First-principles data

1. SbAsTa2O8 in P1: PBEsol conduction-band effective mass 1.53 mₑ